Simulation summary

Compound	Symmetry	Case	Method	Remark	Result
4H-SiC	P63mc	P on C's site next to Ti on Si's site, 4H polytype, charge 0, spin 1/2, on the quasi-cubic site of C and the quasi-cubic site of Si, about Cs symmetry, nucleus: P with 3 Si at 2.15 to 2.16 Å and 1 Ti at 2.36 Å, part of the defect, 2.36 Å from the atom with the most spin	HSE06	not fully relaxed	net spin on the atom (in its Voronoi cell) 0.021 electrons; net s spin on the atom (in its PAW sphere) -0.003 electrons; net p spin on the atom (in its PAW sphere) -0.009 electrons; net d spin on the atom (in its PAW sphere) 0.011 electrons
ferroelectric orthorhombic hafnium dioxide	-	fluorine incorporated on the oxygen sublattice neighboring lanthanum incorporated on the hafnium sublattice, charge +1, spin 1/2, on the O site with 3 Hf at a mean 2.10 Å, about C1 symmetry, nucleus: Hf with 7 O at 2.02 to 2.26 Å, 2.1 Å from the atom with the most spin	HSE06	a lower, rearranged state exists; the electron may be partly the host's own	net spin on the atom (in its Voronoi cell) -0.012 electrons; net s spin on the atom (in its PAW sphere) -0.001 electrons; net d spin on the atom (in its PAW sphere) -0.012 electrons